{"formula": "NaRb2P", "sg": "P63/mmc, #194", "case": "(0001) plane strained biaxially by +1.5%, remaining dimensions unchanged", "xc": "PET-OMAD-S (machine-learned potential)", "strain energy Es [meV per atom]": 1.895, "average in-plane stress (tensile positive) [GPa]": 0.576}
{"formula": "Al3P2As", "sg": "I-4m2, #119", "case": "(001) plane strained biaxially by +1.5%, remaining dimensions unchanged", "xc": "DFT (LDA)", "strain energy Es [meV per atom]": 5.360, "average in-plane stress (tensile positive) [GPa]": 2.641}